Simulation summary

We ran DFT-PBEsol on CdS (P63/mmc) (+1% axial strain in the [11-20] direction) and found that its average strain perpendicular to the loading direction is -0.352 %.
We ran DFT-PBEsol on CuPt-ordered In0.5Ga0.5P (R3m) (+1% axial strain in the [0001] direction) and found that its average strain perpendicular to the loading direction is -0.218 %.
When wurtzite GaAs (P63mc) (-2.25% uniaxial strain along [11-20]) is calculated with DFT (LDA), the average strain perpendicular to the loading direction is 0.519 %.
When Ni2Cu3 (I4/mmm) (+1% axial strain in the [110] direction) is calculated with DFT-PBEsol, the average strain perpendicular to the loading direction is -0.395 %.
When ferroelectric LiNbO3 (R3c) (-1.2% uniaxial strain along [0001]) is calculated with DFT-PBE, the average strain perpendicular to the loading direction is 0.301 %.
We ran PBE+D3(BJ) on TaMoS3Se (P-3m1) (+2.4% axial strain in the [11-20] direction) and found that its average strain perpendicular to the loading direction is -0.494 %.
When TiVO4 (P-421m) (-1% axial strain in the [001] direction) is calculated with DFT-PBEsol, the average strain perpendicular to the loading direction is 0.310 %.
When ordered Cs2Na0.5Li0.5SbCl6 (I4/mmm) (-2% axial strain in the [001] direction) is calculated with DFT-PBEsol, the average strain perpendicular to the loading direction is 0.502 %.
We ran DFT-PBEsol on W2MoO9 (P-3m1) (+1.6% axial strain in the [0001] direction) and found that its average strain perpendicular to the loading direction is -0.585 %.
When GaAl2F9 (P4/mmm) (-0.5% uniaxial strain along [110]) is calculated with DFT-PBEsol, the average strain perpendicular to the loading direction is 0.166 %.
We ran DFT-PBE on h-BaTiO3 (-1% axial strain in the [1-100] direction) and found that its average strain perpendicular to the loading direction is 0.239 %.
When hexagonal Ag2O (P-3m1) (-1% axial strain in the [11-20] direction) is calculated with DFT-PBE, the average strain perpendicular to the loading direction is 0.364 %.
When Fe5Co2PdNi2 (P4/mmm) (-0.75% uniaxial strain along [001]) is calculated with DFT-PBE, the average strain perpendicular to the loading direction is 0.300 %.
When TiMoS4 (P-6m2) (-1.5% uniaxial strain along [1-100]) is calculated with rev-vdW-DF2, the average strain perpendicular to the loading direction is 0.327 %.
When ordered Hf0.25Zr0.75O2 (P-4m2) (+1.2% axial strain in the [001] direction) is calculated with DFT-PBE, the average strain perpendicular to the loading direction is -0.118 %.
When CaCdPb (P-62m) (-1% axial strain in the [1-100] direction) is calculated with DFT-PBEsol, the average strain perpendicular to the loading direction is 0.294 %.
We ran DFT-PBEsol on InGaZnO4 (R3m) (-3% axial strain in the [0001] direction) and found that its average strain perpendicular to the loading direction is 1.042 %.
When ordered Sn0.5Si0.5C (P3m1) (-3% axial strain in the [0001] direction) is calculated with DFT-PBEsol, the average strain perpendicular to the loading direction is 0.510 %.
We ran PBE+D3(BJ) on TiVCl6 (P-31m) (-0.8% axial strain in the [0001] direction) and found that its average strain perpendicular to the loading direction is 0.125 %.
We ran DFT-PBEsol on NiCu2Al (R-3m) (+0.75% axial strain in the [0001] direction) and found that its average strain perpendicular to the loading direction is -0.197 %.
We ran DFT-PBE on Y3Sc2AlN6 (P3m1) (+2.4% uniaxial strain along [11-20]) and found that its average strain perpendicular to the loading direction is -0.550 %.
When EuNb2O6 (P4/mmm) (+1% axial strain in the [001] direction) is calculated with DFT-PBEsol, the average strain perpendicular to the loading direction is -0.271 %.
We ran DFT-PBEsol on HfGeSi4N8 (I-4) (+1.5% axial strain in the [001] direction) and found that its average strain perpendicular to the loading direction is -0.501 %.
We ran DFT-PBE on RbAgGeF6 (P3m1) (+1.6% uniaxial strain along [0001]) and found that its average strain perpendicular to the loading direction is -0.243 %.
When CrFeB4 (P-6m2) (+1% axial strain in the [1-100] direction) is calculated with DFT-PBEsol, the average strain perpendicular to the loading direction is -0.282 %.
When ordered In0.5Ga0.5As0.5Sb0.5 (R3m) (-1% axial strain in the [0001] direction) is calculated with DFT-PBEsol, the average strain perpendicular to the loading direction is 0.274 %.
When Zr3Al3C5 (P63/mmc) (-1.5% uniaxial strain along [1-100]) is calculated with DFT-PBE, the average strain perpendicular to the loading direction is 0.326 %.
We ran DFT-PBEsol on MnSnNP (P3m1) (+1% uniaxial strain along [1-100]) and found that its average strain perpendicular to the loading direction is -0.225 %.
We ran DFT-PBE on alpha-Ga2O3 (R-3c) (+1.2% uniaxial strain along [0001]) and found that its average strain perpendicular to the loading direction is -0.258 %.
We ran DFT-PBEsol on CdSnO3 (R32) (+2.25% axial strain in the [1-100] direction) and found that its average strain perpendicular to the loading direction is -0.854 %.
When TiNb2N3 (I4/mmm) (-2% axial strain in the [110] direction) is calculated with DFT-PBE, the average strain perpendicular to the loading direction is 0.330 %.
We ran DFT-PBEsol on ordered Ga0.5Al0.5Sb (R3m) (-1.5% axial strain in the [11-20] direction) and found that its average strain perpendicular to the loading direction is 0.371 %.